Sr2CaCr3Ni3P6 (space group F222) by r2SCAN meta-GGA → formation energy -0.80 eV atom⁻¹
C1 Ge5 Si6 (space group C222), neutral silicon vacancy defect (next to 1 C), relative to the pure elements, supercell of 24 atoms by HSE06 hybrid DFT (remark: doubtful: it includes the strain energy of another functional's geometry) → formation energy E_f 2.51 eV
In1 Mg5 Pd1 (space group P4/mmm), cadmium atom occupying an indium lattice site, 1 of 4 replaced by optB86b-vdW (remark: doubtful: it includes the strain energy of another functional's geometry) → substitution energy 0.19 eV
In3Al2Sb5 (space group Imm2), (100) surface, 4.5 Å film by DFT (PBEsol) → surface energy γ 0.44 J/m2
La3 Ni1 Si3 (space group Imm2), (0 1 0) surface, 4.3 Å thin film by r2SCAN meta-GGA → calculated band-gap energy 0.00 eV
Al1 Pt2 Y1 (space group P6_3/mmc), (10-10) surface, 11.2 Å thin film by DFT-LDA → WF 3.69 eV
Ga3 La2 Rh4 Zn1 (space group P-4m2), nickel atom occupying a zinc lattice site, 1 of 4 replaced by BEEF-vdW → density of states within about 0.4 eV of the Fermi energy 0.559 states/eV per atom
S2 Sb1 Te3 Y6 (space group C2/m), (0 1 0) surface, 12.3 Å thin film by r2SCAN+rVV10 → WF 2.87 eV